DFT-HSE06 predicts that a Zr atom (bonded to 7 O at 2.03 to 2.26 Å; 5.4 Å from the defect's centre; 6.3 Å into the orthorhombic Hf0.5Zr0.5O2 from the interface) at interstitial H (charge +1; 2.2 Å into the orthorhombic Hf0.5Zr0.5O2 from the interface) in a stack of orthorhombic Hf0.5Zr0.5O2(100) on amorphous SiO2 (remark: one small model of the interface; the alloy is an ordered stand-in) has a ground-state intrinsic atomic orbital charge q_IAO of Zr of 1.62 e.